DFT results

rev-vdW-DF2 run on titanium bromide (TiBr2) [R3m, No. 160] finished: calculated energy band gap = 0.62 eV
HSE06 hybrid DFT run on thortveitite-type V2Cd2O7 finished: E_f = -2.04 eV/atom
r2SCAN meta-GGA run on ruthenium niobium oxide (RuNbO4) [Pbcn, No. 60] finished: atomic volume = 11.0 Å^3/atom
r2SCAN meta-GGA run on NbNiSi [Pnma] finished: crystallographic density Dx = 7.43 g/cc, signed distance to the hull of all other phases (positive above) = -47 meV atom⁻¹, E_coh = 6.01 eV/atom, electronic density of states at the Fermi level N(EF) = 0.61 per eV per atom
r2SCAN+rVV10 run on Cs2Sr2Ta3O10 [I4/mmm] finished: atomic volume = 15.0 Å^3/atom
r2SCAN meta-GGA run on sodium actinium sulfide (NaAcS2) [R-3m, No. 166] finished: magnetic moment = 0.00 μB/atom
r2SCAN meta-GGA run on Co2SbTe2Se [P21/c, No. 14] finished: crystallographic density Dx = 7.79 g/cc, signed distance to the hull of all other phases (positive above) = 31 meV atom⁻¹, E_coh = 3.38 eV/atom, electronic density of states at the Fermi level N(EF) = 0.28 per eV per atom
r2SCAN+rVV10, against HSE06's band edges run on α-As4S4, P substituting for S finished: deepest defect transition level, from the nearer of the VBM and CBM = 1.01 eV, donor transition level below the conduction band minimum = 2.03 eV, EA − EV of the dopant = 1.01 eV
r2SCAN meta-GGA run on VNF [P4/mmm, No. 123] finished: largest atomic magnetic moment = 0.83 μB, saturation magnetization = 0.32 T, absolute spin polarisation at the Fermi level = 81 %, lowest energy among non-FM spin configurations, referenced to FM = 8 meV per magnetic atom
the study of a defect in HSE06 (with r2SCAN+rVV10's lattice and size correction) run on BeTe [F-43m], interstitial H finished: donor level below the CBM (HSE06) = 1.80 eV, defect acceptor charge transition level (CTL) relative to EV from the HSE06 hybrid functional = 0.87 eV, deepest defect level from the nearest band edge (HSE06) = 0.87 eV, E_f(H_i⁺, EF = E_VBM) from HSE06 referenced to H2(g) = 1.57 eV
r2SCAN+rVV10 run on ordered K0.25Na0.75PtAsS2 [P1, No. 1] finished: E_f = -0.77 eV/atom
r2SCAN meta-GGA run on Al2PdBa2Si3S12 [I4/mcm, No. 140] finished: magnetic moment = 0.00 μB/atom